{"formula": "NiCu5Al6", "sg": "Cmmm", "case": "neutral Al vacancy (next to 6 Al, 6 Cu and 2 Ni), 36-atom cell, from the pure elements", "xc": "N12", "formation enthalpy [eV]": 0.97}
{"formula": "Mg2V2O7", "sg": "C2/c, monoclinic", "case": "neutral missing oxygen atom (site 3 of 4), supercell size: 44 atoms", "xc": "HSE06", "calculated max. energy gap near E_F [eV]": 2.155, "calculated energy separation between the highest filled and lowest empty states [eV]": 1.639, "total spin magnetic moment of the cell [μ_B]": 2}